r2SCAN run on Ba2ZrTiO6 (space group Fm-3m) finished: net magnetization = 0.0 μB per atom